{"formula": "InCaSe₂", "sg": "P4/mmm", "xc": "PBEsol", "remark": "without LO-TO splitting", "ω_max(Γ) [cm⁻¹]": 197}
{"formula": "CdCu2GeTeSe3", "sg": "Cm", "case": "on the lattice of MgCu2GeTeSe3", "xc": "r²SCAN", "remark": "without LO-TO splitting", "ω_max(Γ) [cm⁻¹]": 260}
{"formula": "Zr₃MgN", "sg": "Pmmm", "case": "pressurized to 8 GPa", "xc": "HSE06", "remark": "without LO-TO splitting", "ω_max(Γ) [cm⁻¹]": 627}
{"formula": "CaPN", "sg": "P2₁/m", "xc": "r²SCAN", "remark": "without LO-TO splitting", "ω_max(Γ) [cm⁻¹]": 969}
{"formula": "Hg3NBr3", "sg": "Pm", "xc": "r²SCAN", "remark": "without LO-TO splitting", "ω_max(Γ) [cm⁻¹]": 516}
{"formula": "Cu₄W", "sg": "I4/m", "xc": "HSE06", "remark": "without LO-TO splitting", "ω_max(Γ) [cm⁻¹]": 238}
{"formula": "AlInGa2S4Se2", "sg": "P1", "xc": "HSE06", "remark": "without LO-TO splitting", "ω_max(Γ) [cm⁻¹]": 433}
{"formula": "chalcopyrite AlAgSe₂", "sg": "I4̄2d", "case": "uniaxially strained by -1% along [001]", "xc": "PET-OMat-S (machine-learned potential)", "remark": "without LO-TO splitting", "ω_max(Γ) [cm⁻¹]": 345}
{"formula": "Hg4Zn3Se2Te5", "sg": "R3m", "case": "+1.6% biaxial strain in the (11-20) plane", "xc": "PBEsol", "remark": "without LO-TO splitting", "ω_max(Γ) [cm⁻¹]": 205}
{"formula": "Cu2HgSiSe2Te2", "sg": "Fmm2", "xc": "PET-OMAD-S (machine-learned potential)", "remark": "without LO-TO splitting", "ω_max(Γ) [cm⁻¹]": 370}
{"formula": "GaKO₂", "sg": "Pna2₁", "case": "same cell size and shape as KAlO₂", "xc": "MACE-MPA-0+D3(BJ) (machine-learned potential)", "remark": "without LO-TO splitting", "ω_max(Γ) [cm⁻¹]": 782}
{"formula": "LaRb₃I₆", "sg": "C2/m", "xc": "SevenNet-0 (machine-learned potential)", "remark": "without LO-TO splitting", "ω_max(Γ) [cm⁻¹]": 116}